Compound, Symmetry, Theory, Enthalpy of mixing ΔH_mix from the I-42d end members AgGaS2 and AgGaTe2 [meV/atom]
GaAgTeS, No. 24, hybrid DFT (HSE06), 38.12
Ga2Ag2Te3S, No. 5, hybrid DFT (HSE06), 22.02